Relaxed structures from a DFT study of a Si vacancy near the interface of SiO2 on Si(111)

They can include metastable forms and reference structures, such as a clean host or a free molecule. Learned potentials proposed many of the starting structures, and made any amorphous part.

A periodic cell (H6O85Si181, charge -2), relaxed in r2SCAN:
272
Lattice="11.5491 0 0 0 13.3358 0 -0.2515 0.7446 30.4363" pbc="T T T"
Si 9.551 3.629 0.562
Si 7.626 0.206 0.674
Si 11.458 0.285 0.703
Si 3.77 6.936 0.743
Si 1.861 10.285 0.739
Si 5.612 10.349 0.69
Si 9.599 10.272 0.685
Si 3.796 0.399 0.815
Si 1.965 3.462 0.773
Si 5.682 3.602 0.848
Si 0.043 6.908 0.75
Si 7.626 6.858 0.86
Si 7.659 2.468 1.422
Si 7.597 9.177 1.355
Si 11.464 2.511 1.455
Si 1.909 5.73 1.515
Si 9.62 5.808 1.502
Si 11.5 9.146 1.51
Si 3.764 9.159 1.529
Si 1.863 12.528 1.466
Si 5.686 12.529 1.536
Si 9.558 12.481 1.503
Si 5.671 5.821 1.611
Si 3.826 2.508 1.791
Si 7.656 2.472 3.824
Si 11.478 2.494 3.844
Si 7.624 9.164 3.768
Si 1.857 12.503 3.846
Si 1.883 5.784 3.887
Si 9.592 5.798 3.87
Si 11.486 9.15 3.867
Si 3.783 9.159 3.883
Si 5.699 12.503 3.895
Si 9.561 12.487 3.864
Si 5.696 5.819 3.951
Si 3.798 2.491 4.081
Si 9.541 8.044 4.617
Si 7.63 11.366 4.633
Si 1.829 1.366 4.704
Si 5.748 1.37 4.723
Si 9.566 1.373 4.661
Si 7.65 4.69 4.662
Si 11.499 4.693 4.685
Si 1.859 8.029 4.652
Si 5.719 8.063 4.657
Si 3.767 11.387 4.676
Si 11.487 11.379 4.655
Si 3.784 4.722 4.776
Si 9.568 1.369 7.032
Si -0.05 4.693 7.04
Si 7.648 4.685 7.042
Si 1.861 8.048 7.015
Si 9.552 8.041 6.992
Si 5.717 8.055 7.016
Si 3.772 11.387 7.044
Si 7.637 11.364 7
Si 11.485 11.383 7.022
Si 1.838 1.36 7.067
Si 5.726 1.362 7.074
Si 3.781 4.707 7.107
Si 7.647 0.24 7.82
Si 9.582 3.583 7.845
Si -0.065 6.93 7.784
Si 3.785 6.945 7.814
Si 7.632 6.926 7.798
Si 1.844 10.27 7.836
Si 5.707 10.274 7.811
Si 9.56 10.261 7.803
Si 3.776 0.267 7.866
Si 11.469 0.251 7.871
Si 1.853 3.578 7.87
Si 5.712 3.585 7.86
Si -0.049 6.929 10.142
Si -0.068 0.252 10.242
Si 3.758 0.273 10.245
Si 1.858 3.562 10.229
Si 5.684 3.56 10.221
Si 9.617 3.568 10.213
Si 3.783 6.934 10.159
Si 7.63 6.926 10.159
Si 1.838 10.3 10.208
Si 5.708 10.275 10.17
Si 9.562 10.267 10.171
Si 7.636 13.575 10.172
Si 7.656 2.471 10.917
Si 5.699 5.804 10.938
Si 9.57 5.824 10.909
Si 3.767 9.158 10.917
Si 7.636 9.159 10.948
Si 1.868 5.806 10.951
Si -0.079 9.132 10.967
Si 5.701 12.488 10.988
Si 9.536 12.48 11.011
Si -0.026 2.443 11.113
Si 3.751 2.477 11.109
Si 1.843 12.506 11.094
Si 7.664 2.452 13.248
Si 9.577 5.836 13.249
Si 1.882 5.801 13.31
Si 5.703 5.81 13.288
Si -0.106 9.105 13.334
Si 3.767 9.158 13.252
Si 7.639 9.185 13.31
Si 5.679 12.503 13.355
Si 9.521 12.492 13.382
Si 0.071 2.394 13.515
Si 3.64 2.452 13.511
Si 1.816 12.616 13.489
Si 7.668 4.688 13.939
Si 5.704 1.45 14.011
Si -0.077 4.693 14.019
Si 5.702 8.051 13.967
Si -0.097 11.33 14.048
Si 9.565 1.406 14.14
Si 1.868 8.024 14.065
Si 9.501 8.009 14.149
Si 3.729 11.351 14.059
Si 3.804 4.725 14.173
Si 7.583 11.376 14.203
Si 1.856 1.367 15.072
Si 5.703 1.413 16.338
Si -0.003 4.73 16.347
Si 7.701 4.656 16.256
Si 5.688 8.068 16.284
Si 1.89 8.054 16.423
Si 11.352 11.345 16.38
Si 3.721 11.392 16.408
Si 9.597 1.386 16.52
Si 9.468 7.954 16.549
Si 3.779 4.746 16.579
Si 7.539 11.341 16.623
Si 3.603 13.733 16.574
Si 0.161 13.643 16.727
Si 1.857 3.35 16.798
Si 5.789 3.635 17.128
Si 1.753 10.298 17.101
Si 9.641 3.672 17.213
Si 7.443 6.792 17.16
Si -0.038 6.934 17.159
Si 7.581 13.651 17.18
Si 3.858 7.042 17.308
Si 5.542 10.188 17.297
Si 9.488 10.177 17.305
H 3.263 0.716 17.977
O 0.747 13.723 18.299
O 1.649 2.862 18.4
O 6.915 6.461 18.726
O 1.635 10.299 18.746
O 7.358 0.496 18.818
O 6.118 3.862 18.753
O 9.745 3.914 18.864
O 4.156 7.421 18.926
O 5.269 9.843 18.923
O 9.574 9.991 18.969
Si 1.306 1.55 19.265
Si 0.141 6.816 19.475
Si 6.556 5.15 19.633
H 1.138 5.8 19.892
Si 4.558 8.706 19.858
O 10.204 6.311 20.016
O 2.592 1.067 20.145
O 0.609 8.256 20.128
Si 1.628 9.527 20.149
Si 8.028 13.254 20.143
Si 9.514 4.838 20.175
O 7.927 11.645 20.152
O 9.574 13.695 20.228
O 0.172 1.833 20.408
Si 8.912 10.383 20.38
O 7.921 4.868 20.46
O 3.158 9.166 20.535
O 5.311 5.349 20.677
O 5.557 8.459 21.149
O 8.034 9.203 21.053
Si 10.72 0.873 21.233
O 1.136 10.585 21.263
O 7.289 13.846 21.43
O 4.799 1.375 21.49
O 10.176 4.213 21.502
O 10.053 10.751 21.454
Si 3.19 1.45 21.581
O -0.059 12.911 21.822
O 2.741 2.954 22.025
Si 6.755 9.116 22.038
Si -0.091 11.305 21.993
Si 5.208 5.493 22.277
Si 6.052 0.867 22.36
O 10.096 1.763 22.448
O 1.446 6.898 22.564
O 6.366 10.581 22.616
O 6.673 6.037 22.673
Si 10.462 3.311 22.787
O 3.988 6.457 22.777
O 2.663 13.773 22.754
H 0.667 7.337 22.908
O 5.105 4.096 23.099
O 0.454 3.377 23.183
O 5.593 12.94 23.234
O 6.565 1.976 23.405
Si 2.026 3.38 23.421
O 7.161 8.355 23.438
Si 2.577 6.362 23.588
O 0.019 10.916 23.555
Si 6.079 11.553 23.862
O 2.435 4.812 23.984
Si 7.079 6.842 23.993
O 9.697 3.89 24.086
Si 5.982 3.257 24.161
Si 2.318 0.709 24.32
O 2.425 2.3 24.56
O 8.481 6.259 24.596
O 0.8 13.623 24.643
O 7.236 4.021 24.812
O 4.863 11.036 24.791
Si 0.748 10.607 24.948
O 2.335 10.879 24.927
O 7.359 11.775 24.851
H 9.908 13.111 24.867
Si 8.681 4.69 25.03
O 2.386 7.128 25.019
O 5.856 6.589 25.053
O 0.61 9.04 25.281
O 3.357 13.25 25.274
O 5.031 2.86 25.405
Si 3.586 11.67 25.549
Si 11.165 13.088 25.612
Si 1.491 7.948 26.086
O 0.066 11.579 26.05
Si 7.562 11.988 26.447
O 9.139 4.615 26.586
Si 5.78 6.274 26.643
O 7.538 13.553 26.847
O 11.004 0.664 26.927
O 8.965 11.307 26.898
Si 5.12 3.267 26.964
O 0.363 7.153 26.962
O 5.844 4.717 27.065
O 3.792 11.476 27.149
O 7.083 7.047 27.159
O 2.498 8.598 27.181
O 4.407 6.821 27.264
O 6.391 11.26 27.261
O 3.665 3.345 27.636
O 5.946 2.137 27.758
O 8.52 2.404 27.826
O 10.968 3.163 27.836
O 10.657 9.391 27.803
O 1.604 1.785 27.938
Si 9.449 3.71 27.898
Si 7.33 1.35 27.982
Si 3.787 8.092 28.025
O 4.904 9.252 28.037
Si 5.033 10.859 27.999
Si 0.005 1.666 28.054
O 9.499 7.062 28.109
Si 10.937 7.804 28.09
Si 9.335 10.292 28.102
Si 8 7.639 28.314
O 8.098 9.251 28.271
Si 2.716 2.647 28.731
O 9.228 4.45 29.328
O 7.342 0.72 29.466
O 11.116 1.062 29.487
O 0.045 7.628 29.547
O 3.404 7.681 29.529
O 9.494 11.13 29.469
O 5.077 11.387 29.515
O 3.54 1.585 29.646
O 2 3.82 29.61
O 7.292 7.224 29.687
H 1.62 10.992 29.681
H 5.263 4.363 29.803

A periodic cell (H6O85Si181, charge -2), relaxed in r2SCAN:
272
Lattice="11.5491 0 0 0 13.3358 0 -0.2515 0.7446 30.4363" pbc="T T T"
Si 7.607 0.199 0.641
Si 9.54 3.622 0.558
Si 11.436 0.285 0.687
Si 1.952 3.454 0.735
Si 0.031 6.897 0.729
Si 3.752 6.933 0.731
Si 1.853 10.273 0.717
Si 5.605 10.332 0.69
Si 9.588 10.26 0.666
Si 3.776 0.389 0.772
Si 5.671 3.597 0.807
Si 7.617 6.849 0.838
Si 7.591 9.163 1.341
Si 7.644 2.46 1.389
Si 11.457 2.508 1.441
Si 1.846 12.52 1.431
Si 1.899 5.718 1.491
Si 9.61 5.803 1.484
Si 11.492 9.134 1.488
Si 3.753 9.15 1.524
Si 5.669 12.523 1.504
Si 9.54 12.472 1.472
Si 5.658 5.815 1.572
Si 3.815 2.5 1.745
Si 7.621 9.151 3.748
Si 7.646 2.468 3.783
Si 11.474 2.493 3.821
Si 9.593 5.797 3.842
Si 11.483 9.136 3.843
Si 1.848 12.497 3.81
Si 9.55 12.476 3.829
Si 1.886 5.769 3.861
Si 5.691 5.817 3.905
Si 3.779 9.148 3.871
Si 5.691 12.497 3.859
Si 3.791 2.486 4.036
Si 9.556 1.366 4.612
Si 7.644 4.692 4.604
Si 1.857 8.01 4.628
Si 9.539 8.035 4.599
Si 5.717 8.052 4.637
Si 3.761 11.381 4.64
Si 7.62 11.355 4.598
Si 11.479 11.369 4.615
Si 1.826 1.361 4.666
Si 5.739 1.367 4.674
Si 3.796 4.713 4.744
Si 11.498 4.694 4.658
Si 1.835 1.358 7.026
Si 5.727 1.359 7.017
Si 9.556 1.365 6.974
Si -0.044 4.698 7.009
Si 7.652 4.695 6.969
Si 1.869 8.018 6.988
Si 5.724 8.044 6.997
Si 9.555 8.033 6.975
Si 3.772 11.376 7.003
Si 7.632 11.353 6.961
Si 11.477 11.371 6.978
Si 3.819 4.695 7.077
Si 7.636 0.232 7.756
Si 11.455 0.245 7.808
Si 3.779 0.262 7.803
Si 1.875 3.588 7.804
Si 5.763 3.57 7.827
Si 9.567 3.59 7.76
Si -0.063 6.928 7.78
Si 3.802 6.927 7.802
Si 7.638 6.916 7.786
Si 1.843 10.244 7.768
Si 5.705 10.266 7.782
Si 9.554 10.254 7.771
Si 1.888 3.585 10.149
Si 9.583 3.57 10.103
Si -0.05 6.929 10.147
Si 1.835 10.243 10.127
Si 5.707 10.268 10.143
Si 9.554 10.268 10.139
Si 7.631 13.573 10.095
Si 3.774 0.261 10.174
Si 11.434 0.266 10.168
Si 5.822 3.53 10.193
Si 3.818 6.908 10.155
Si 7.647 6.913 10.156
Si -0.048 2.507 10.93
Si 3.835 2.509 10.93
Si 1.884 5.811 10.931
Si 5.735 5.758 10.946
Si 9.583 5.796 10.906
Si 3.774 9.142 10.893
Si 7.636 9.151 10.925
Si 1.817 12.466 10.901
Si 7.758 2.39 11.024
Si 11.455 9.149 10.96
Si 5.708 12.483 10.951
Si 9.497 12.478 10.973
Si 3.774 9.122 13.235
Si 1.754 12.482 13.25
Si 11.189 2.445 13.252
Si 3.855 2.5 13.28
Si 5.827 5.64 13.305
Si 1.894 5.834 13.295
Si 9.617 5.798 13.26
Si 7.627 9.165 13.289
Si 11.383 9.252 13.338
Si 5.644 12.493 13.326
Si 9.248 12.804 13.321
Si 8.306 1.978 13.371
Si 1.77 1.428 13.816
Si 7.855 4.401 13.941
Si 5.727 7.953 13.938
Si 5.92 1.411 13.989
Si -0.01 4.656 14.001
Si 1.827 8.085 14.048
Si 3.707 11.352 14.02
Si 9.501 8.008 14.119
Si 11.244 11.582 14.052
Si 3.814 4.714 14.177
Si 7.543 11.369 14.179
Si 1.862 1.347 16.104
Si 7.743 4.613 16.249
Si 5.731 1.395 16.335
Si 5.695 8.042 16.252
Si 9.534 1.445 16.381
Si -0.045 4.687 16.362
Si 1.864 8.056 16.407
Si 3.712 11.358 16.368
Si 11.32 11.429 16.409
Si 9.468 7.956 16.513
Si 3.784 4.723 16.624
Si 7.533 11.378 16.608
Si 3.772 13.618 16.978
Si 1.807 3.455 17.141
Si 5.819 3.622 17.136
Si 7.453 6.769 17.115
Si -0.055 6.915 17.149
Si 1.718 10.309 17.067
Si -0.041 13.694 17.067
Si 5.555 10.174 17.246
Si 7.633 13.699 17.215
Si 9.625 3.604 17.286
Si 3.848 7.05 17.285
Si 9.466 10.179 17.288
H 3.721 13.655 18.46
O 0.509 0.478 18.652
O 1.546 3.009 18.74
O 6.927 6.452 18.684
O 1.582 10.353 18.71
O 6.149 3.854 18.761
O 7.341 0.527 18.852
O 9.793 3.928 18.926
O 4.134 7.442 18.902
O 5.256 9.854 18.873
O 9.543 9.941 18.948
Si 1.182 1.647 19.536
Si 0.149 6.848 19.478
Si 6.576 5.16 19.62
Si 4.531 8.738 19.822
H 1.188 5.865 19.871
O 10.243 6.321 20.072
O 0.594 8.306 20.111
Si 1.597 9.59 20.12
O 7.98 11.67 20.1
Si 9.533 4.854 20.224
Si 8.008 13.279 20.174
O 2.518 1.09 20.275
Si 8.904 10.377 20.36
O 9.514 13.815 20.371
O 7.932 4.911 20.47
O 3.132 9.224 20.48
O 5.32 5.381 20.647
O 0.13 1.936 20.736
O 5.511 8.504 21.128
O 7.985 9.244 21.06
O 1.124 10.663 21.232
Si 10.634 0.92 21.433
O 10.054 10.72 21.428
O 7.201 13.739 21.471
O 4.763 1.384 21.551
O 10.141 4.223 21.573
Si 3.161 1.461 21.691
O -0.16 12.921 21.946
Si 6.694 9.172 22.031
Si -0.121 11.308 22.008
O 2.723 2.96 22.148
Si 5.196 5.519 22.247
Si 6.019 0.868 22.411
O 1.394 6.783 22.574
O 6.29 10.644 22.59
O 10.026 1.806 22.663
O 6.64 6.101 22.666
O 3.947 6.449 22.742
Si 10.442 3.368 22.887
H 0.584 7.16 22.922
O 2.65 13.774 22.854
O 5.121 4.113 23.051
O 0.435 3.455 23.284
O 5.54 12.994 23.348
O 6.598 2.009 23.385
O 7.071 8.422 23.447
Si 2.002 3.393 23.536
Si 2.565 6.337 23.599
O -0.003 10.862 23.551
Si 6.027 11.567 23.883
Si 7.01 6.905 23.998
Si 5.986 3.286 24.129
O 2.485 4.808 24.091
O 9.701 4.019 24.16
Si 2.273 0.707 24.411
O 8.41 6.344 24.628
O 2.356 2.295 24.673
O 0.75 13.608 24.68
O 7.212 4.074 24.797
O 4.819 11.031 24.812
O 7.331 11.741 24.849
O 2.294 10.871 24.947
H 9.856 13.081 24.865
O 5.784 6.62 25.047
O 2.38 7.164 24.995
Si 0.71 10.589 24.957
Si 8.632 4.778 25.064
O 0.568 9.026 25.294
O 5.013 2.867 25.351
O 3.301 13.239 25.367
Si 3.542 11.653 25.585
Si 11.103 13.065 25.625
Si 1.474 7.946 26.08
O 0.012 11.555 26.052
Si 7.54 11.979 26.439
O 9.06 4.676 26.624
Si 5.729 6.269 26.632
O 7.524 13.549 26.82
Si 5.081 3.254 26.918
O 8.942 11.299 26.889
O 10.931 13.977 26.938
O 5.796 4.707 27.034
O 0.356 7.131 26.953
O 7.038 7.033 27.15
O 2.478 8.604 27.173
O 3.757 11.433 27.178
O 4.358 6.797 27.273
O 6.366 11.266 27.262
O 3.623 3.318 27.583
O 5.906 2.119 27.708
O 8.47 2.424 27.806
O 10.92 3.165 27.783
O 10.638 9.374 27.787
Si 7.297 1.35 27.949
O 1.552 1.776 27.906
Si 9.406 3.724 27.889
Si -0.048 1.67 28.031
Si 3.76 8.088 28.018
O 4.905 9.222 28.021
Si 5.02 10.832 28.001
O 9.476 7.053 28.076
Si 10.917 7.785 28.069
Si 9.317 10.275 28.083
O 8.075 9.238 28.242
Si 7.976 7.625 28.287
Si 2.678 2.632 28.688
O 9.219 4.446 29.329
O 7.309 0.719 29.433
O 11.071 1.093 29.476
O 0.02 7.607 29.527
O 3.364 7.697 29.52
O 9.479 11.109 29.452
O 5.067 11.353 29.517
O 3.506 1.57 29.603
O 1.975 3.811 29.57
O 7.286 7.211 29.668
H 1.621 10.968 29.659
H 5.256 4.358 29.76

A periodic cell (H6O85Si181, charge -2), relaxed in r2SCAN:
272
Lattice="11.5491 0 0 0 13.3358 0 -0.2515 0.7446 30.4363" pbc="T T T"
Si 7.562 0.156 0.629
Si 9.509 3.591 0.6
Si 11.392 0.244 0.711
Si 3.747 0.348 0.745
Si 1.953 3.408 0.68
Si 0.02 6.856 0.707
Si 3.752 6.894 0.736
Si 1.813 10.237 0.71
Si 9.537 10.209 0.665
Si 5.578 10.308 0.667
Si 5.651 3.556 0.804
Si 7.612 6.827 0.851
Si 7.613 2.411 1.401
Si 11.446 2.476 1.429
Si 7.546 9.133 1.37
Si 1.813 12.484 1.428
Si 1.884 5.67 1.466
Si 9.595 5.776 1.503
Si 3.723 9.12 1.502
Si 11.452 9.091 1.475
Si 9.491 12.424 1.472
Si 5.63 12.486 1.509
Si 5.651 5.773 1.577
Si 3.79 2.453 1.732
Si 7.598 2.413 3.794
Si 11.433 2.452 3.817
Si 1.836 5.717 3.846
Si 7.568 9.115 3.776
Si 11.431 9.092 3.836
Si 9.493 12.43 3.833
Si 1.799 12.452 3.81
Si 5.649 5.764 3.914
Si 9.547 5.762 3.86
Si 3.732 9.105 3.856
Si 5.64 12.451 3.869
Si 3.744 2.433 4.032
Si 9.512 1.319 4.619
Si 7.6 4.637 4.613
Si 1.806 7.963 4.611
Si 5.661 8.003 4.641
Si 9.489 8.002 4.621
Si 3.708 11.331 4.641
Si 7.568 11.319 4.629
Si 11.425 11.324 4.617
Si 1.774 1.313 4.673
Si 5.692 1.317 4.694
Si 11.445 4.648 4.664
Si 3.74 4.661 4.742
Si 1.763 1.305 7.036
Si 5.67 1.304 7.044
Si 9.498 1.314 6.991
Si 7.587 4.63 6.978
Si 11.421 4.646 7.017
Si 1.8 7.967 6.976
Si 5.656 7.99 7.001
Si 9.489 7.999 7
Si 3.706 11.32 7.004
Si 7.572 11.315 6.999
Si 11.409 11.323 6.986
Si 3.731 4.641 7.082
Si 3.709 0.205 7.802
Si 7.587 0.192 7.818
Si 1.777 3.534 7.816
Si 5.679 3.525 7.828
Si 9.493 3.528 7.805
Si 3.725 6.877 7.8
Si 7.572 6.852 7.774
Si 11.418 6.878 7.784
Si 1.773 10.191 7.768
Si 5.638 10.211 7.788
Si 9.493 10.222 7.822
Si 11.386 13.526 7.837
Si 7.571 6.842 10.135
Si 1.758 10.187 10.128
Si 5.635 10.205 10.146
Si 1.754 3.526 10.162
Si 5.704 3.496 10.192
Si 9.496 3.506 10.168
Si 3.722 6.86 10.152
Si 11.421 6.877 10.151
Si 9.488 10.256 10.208
Si 3.692 13.539 10.167
Si 7.57 13.529 10.18
Si 11.356 13.544 10.209
Si 3.707 2.458 10.893
Si 5.639 5.725 10.94
Si 9.506 5.746 10.922
Si 1.796 5.751 10.942
Si 3.693 9.09 10.896
Si 7.569 9.07 10.891
Si 1.746 12.404 10.914
Si 5.625 12.426 10.942
Si 11.394 2.423 11.031
Si 11.387 9.089 10.98
Si 7.619 2.373 11.061
Si 9.439 12.466 11.121
Si 3.585 2.447 13.225
Si 7.531 8.979 13.23
Si 3.669 9.085 13.237
Si 1.778 5.728 13.309
Si 5.629 5.664 13.303
Si 9.533 5.729 13.279
Si 1.709 12.399 13.264
Si 5.609 12.433 13.299
Si 11.058 2.262 13.372
Si 11.363 9.091 13.362
Si 7.65 2.259 13.459
Si 9.305 12.466 13.547
Si 1.632 1.337 13.85
Si 5.588 7.918 13.93
Si 5.514 1.403 13.953
Si 11.42 4.522 14.023
Si 7.619 4.56 13.961
Si 3.667 11.308 14.017
Si 9.439 7.925 14.146
Si 1.773 7.96 14.073
Si 7.456 11.129 14.087
Si 11.298 11.339 14.106
Si 3.684 4.63 14.173
Si 8.128 0.546 15.391
Si 1.937 1.291 16.13
Si 5.683 8.042 16.236
Si 5.879 1.343 16.259
Si 7.724 4.636 16.273
Si -0.016 4.645 16.381
Si 1.851 7.991 16.434
Si 3.729 11.315 16.364
Si 7.568 11.433 16.427
Si 11.369 11.343 16.463
Si 3.793 4.676 16.621
Si 9.455 7.951 16.557
Si 3.9 13.566 16.986
Si 5.839 3.575 17.129
Si 7.434 6.783 17.121
Si 1.764 10.246 17.108
Si 9.505 1.305 17.154
Si 1.844 3.397 17.155
Si -0.078 6.871 17.202
Si 5.608 10.191 17.213
Si 0.097 13.587 17.194
Si 9.637 3.664 17.335
Si 3.858 7.022 17.288
Si 9.427 10.21 17.261
O 8.639 0.829 18.507
H 3.819 13.615 18.473
O 6.866 6.487 18.675
O 1.626 2.924 18.75
O 6.132 3.859 18.761
O 5.301 9.847 18.843
O 1.672 10.297 18.751
O 0.655 13.693 18.775
O 4.143 7.438 18.896
O 9.417 10.088 18.934
O 9.801 4.006 18.961
Si 0.188 6.8 19.537
Si 1.262 1.604 19.608
Si 6.545 5.185 19.602
Si 4.595 8.725 19.804
H 1.237 5.812 19.891
O 8.044 12.037 20.004
Si 8.288 13.636 19.972
O 0.667 8.26 20.133
O 10.318 6.288 20.237
Si 1.675 9.541 20.163
Si 9.507 4.868 20.293
Si 8.879 10.684 20.329
O 2.544 1.079 20.444
O 7.907 4.98 20.442
O 3.217 9.2 20.524
O 6.998 1.051 20.595
O 0.152 2.001 20.722
O 5.318 5.406 20.657
O 9.469 0.609 21.004
O 5.624 8.461 21.068
O 7.924 9.651 21.118
O 1.173 10.61 21.265
O 10.111 10.978 21.33
O 9.935 4.107 21.645
Si 10.848 1.011 21.673
O 4.737 1.426 21.706
Si 3.16 1.517 21.855
Si 6.252 1.056 22.019
Si 6.683 9.224 22.047
Si -0.031 11.376 21.993
O 0.122 12.989 21.957
O 2.718 3.031 22.235
Si 5.266 5.554 22.258
O 1.56 6.886 22.581
O 6.735 6.07 22.676
O 6.376 12.972 22.747
O 4.086 6.558 22.772
O 5.982 10.48 22.785
H 0.662 7.012 22.893
O 10.529 1.909 22.989
Si 10.569 3.533 22.989
O 5.156 4.142 23.049
O 2.672 0.567 23.083
O 6.815 2.131 23.096
O 0.524 4.06 23.134
O 7.246 8.403 23.358
O 0.02 10.928 23.544
Si 2.003 3.624 23.56
Si 2.71 6.459 23.635
Si 6.143 11.752 23.751
Si 6.093 3.249 24.009
Si 7.096 6.924 23.979
O 2.684 4.935 24.163
O 9.831 4.082 24.305
Si 2.103 0.917 24.563
O 2.055 2.517 24.738
O 8.453 6.345 24.678
O 4.825 11.898 24.659
O 0.602 13.72 24.705
O 7.276 4.038 24.761
O 7.386 11.714 24.808
Si 0.799 10.714 24.934
O 2.372 11.106 24.892
H 9.766 13.023 24.908
O 5.847 6.724 25.023
O 2.49 7.291 25.018
Si 8.657 4.781 25.123
O 5.121 2.673 25.191
O 0.706 9.155 25.293
Si 3.527 11.994 25.595
Si 11.015 13.084 25.66
O 3.047 13.541 25.668
Si 1.534 8.034 26.088
O 0.055 11.614 26.057
Si 7.567 11.96 26.398
Si 5.706 6.239 26.569
O 8.997 4.648 26.696
Si 5.045 3.143 26.754
O 5.636 4.65 26.819
O 7.529 13.527 26.8
O 0.379 7.193 26.891
O 8.966 11.29 26.871
O 10.81 13.984 26.975
O 3.831 11.503 27.109
O 4.37 6.823 27.233
O 7.048 6.83 27.207
O 2.488 8.645 27.244
O 6.397 11.225 27.205
O 3.581 3.14 27.427
O 5.91 2.105 27.629
O 10.64 9.37 27.795
Si 7.276 1.316 27.938
O 1.484 1.711 27.928
O 8.465 2.379 27.878
O 10.892 3.161 27.857
Si 9.369 3.702 27.95
O 9.507 7.022 28.044
Si 10.936 7.781 28.042
Si 3.791 8.093 28.027
O 4.914 9.245 28.007
Si 9.284 10.23 28.05
Si 5.046 10.851 27.963
Si -0.116 1.644 28.07
O 8.056 9.165 28.092
Si 7.992 7.557 28.257
Si 2.671 2.556 28.627
O 9.163 4.441 29.375
O 9.369 11.029 29.447
O 7.221 14.015 29.42
O 11.008 1.043 29.503
O 2.03 3.775 29.516
O 0.029 7.572 29.504
O 3.432 7.653 29.523
O 5.091 11.362 29.486
O 3.499 1.513 29.567
O 7.331 7.235 29.676
H 1.574 10.938 29.652
H 5.243 4.312 29.754
